Simulation summary

compound & symmetry & functional & result \\
\hline
Eu2Cu6P5 & I4/mmm & r2SCAN & density 7.01 g/cm³; energy above competing phases -1 meV/atom; cohesive energy 4.03 eV/atom; states at Fermi level 0.23 per eV per atom \\
CrClF$_2$ & P4$_2$/mnm & r2SCAN+U & density 3.66 g/cm³; energy above competing phases 65 meV/atom \\
Ti-Al compound Ti$_2$Al & Cmmm & r2SCAN & density 4.08 g/cm³; energy above competing phases 42 meV/atom; cohesive energy 4.62 eV/atom; states at Fermi level 0.75 per eV per atom \\
cesium potassium phosphide (Cs$_2$KP$_7$) & Cm & r2SCAN+rVV10 & density 2.65 g/cm³; energy above competing phases 55 meV/atom; cohesive energy 3.21 eV/atom \\
Sc-Pt-Zn compound Sc$_2$Pt$_3$Zn & Cmmm & r2SCAN & density 12.59 g/cm³; energy above competing phases 63 meV/atom; cohesive energy 5.50 eV/atom; states at Fermi level 0.39 per eV per atom \\
Li2ThTc2O7 & I4/mmm & r2SCAN & density 6.55 g/cm³; energy above competing phases 155 meV/atom; cohesive energy 5.77 eV/atom \\
Mn$_2$Be$_4$As$_2$Te$_3$ & I$\bar{4}$m2 & r2SCAN+rVV10 & density 5.06 g/cm³; energy above competing phases 52 meV/atom; cohesive energy 3.65 eV/atom \\
zirconium beryllium carbide (ZrBeC) & P$\bar{6}$m2 & r2SCAN & density 5.97 g/cm³; energy above competing phases 39 meV/atom; cohesive energy 6.37 eV/atom; states at Fermi level 0.05 per eV per atom \\